crystal & space group & case & theory & remark & substitution energy E_sub [eV] \\
\hline
Cu10Hg2Sb4S13 & I-42m & Zn substituting for Cu (site 1 of 3), 1 in 10 & PET-OMAD-S (machine-learned potential) & - & -0.61 \\
ordered AlP0.75Sb0.25 & P1 & silicon replacing phosphorus (site 2 of 3), 1 in every 12 substituted & PBEsol & - & 2.06 \\
lanthanum palladium germanide LaPd2Ge2 & I4/mmm & barium replacing lanthanum, 1 in every 5 substituted & PBE & - & 1.21 \\
stannite Cu2ZnGeSe4 & I-42m & Hg substituting for Cu, 1 in 8 & PBE & - & 0.64 \\
zirconium tantalum niobium nitride ZrTaNb2N4 & P3m1 & vanadium replacing tantalum, 1 in every 4 substituted & r²SCAN & doubtful: it includes the strain energy of another functional's geometry & 0.39 \\
Y2Sc3N5 & C2/m & O substituting for N (next to 3 Sc and 3 Y), 1 in 15 & PBEsol & doubtful & -3.36 \\
Sn2GeSiO8 & C2/m & antimony replacing tin, 1 in every 6 substituted & LDA & doubtful & 1.91 \\
indium aluminum antimonide InAl2Sb3 & P1 & zinc replacing aluminum (site 4 of 4), 1 in every 8 substituted & PW91 & doubtful: it includes the strain energy of another functional's geometry & 0.55 \\
YSc2N3 & P-3m1 & Ge substituting for N (next to 3 Sc and 3 Y), 1 in 12 & SevenNet-0 (machine-learned potential) & - & 5.58 \\
titanium tantalum silicide TiTaSi4 & P-1 & germanium replacing silicon (next to 4 Si, 3 Ta and 1 Ti), 1 in every 24 substituted & PBE & - & 0.47 \\
stage-1 LiC6 & - & magnesium replacing lithium, -3% biaxial strain in the (0001) plane, 1/6 doping & PBE & doubtful: it includes the strain energy of another functional's geometry & 2.34 \\
Ge5HfN8 & Pm & C substituting for N (site 1 of 8), 1 in 16 & SevenNet-l3i5 (machine-learned potential) & - & 2.26 \\
strontium cadmium fluoride Sr3CdF8 & Pm-3m & calcium replacing cadmium, 1 in every 4 substituted & PBE & - & -5.31 \\
ScAlN2 & R-3m & Hg substituting for Al, 1 in 8 & MACE-MPA-0+D3(BJ) (machine-learned potential) & - & 6.85 \\
ZrNCl & R-3m & Br substituting for Cl, 1 in 8 & LDA & doubtful: it includes the strain energy of another functional's geometry & 0.31 \\
LiH & R-3m & Mn substituting for Li, under -2.4% of biaxial strain in the (111) plane, 1 in 16 & PBE & doubtful: it includes the strain energy of another functional's geometry & 1.78 \\